Q: What does PBEsol give for PtPd2Al in P4/mmm, No. 123 (lattice fixed to that of PtPd2In)?
A: The elastic stiffness constant C13 is 109.9 GPa, the elastic stiffness constant C33 is 176.2 GPa, the elastic stiffness constant C44 is 73.68 GPa, the ν_H is 0.325, the polycrystalline longitudinal elastic wave velocity v_l is 4.113 km s⁻¹ and the polycrystalline transverse sound velocity is 2.095 km s⁻¹.

Q: What does LAK give for NbAl5 in R32, No. 155 (remark: doubtful: it includes the strain energy of another functional's geometry)?
A: The E_f is -0.27 eV atom⁻¹.

Q: What does r²SCAN give for Hf2TaMn3 in R-3m, No. 166?
A: The mean atomic volume is 16.1 Å^3/atom.

Task: estimate the r²SCAN result for In2Al4As5Bi in P3m1, No. 156.
Answer: mean atomic volume 26.1 Å^3/atom

Task: estimate the r²SCAN result for LuPdAl in Pnma, No. 62 ([001] axis strained uniaxially by -1.5%).
Answer: mean atomic volume 18.8 Å^3/atom

Task: estimate the PET-OMat-S (machine-learned potential) result for Nb4Mn in I4/m, No. 87.
Answer: E_f 0.01 eV atom⁻¹

Q: What does PBEsol give for BaCo2Si in P63/mmc, No. 194?
A: The density of states within about 0.2 eV of the Fermi energy is 1.296 states/eV per atom, the spin polarization P close to the Fermi level is -48.50 %, the G_H is 31.65 GPa, the Hill-averaged Young's modulus is 80.66 GPa, the elastic stiffness constant C11 is 165.6 GPa and the elastic stiffness constant C12 is 60.93 GPa.

Task: estimate the GFN1-xTB (tight binding) result for ordered Sn0.2Si0.8C in P3m1, No. 156.
Answer: lowest q = 0 optical phonon frequency ν_opt (minus sign if imaginary) 87.96 1/cm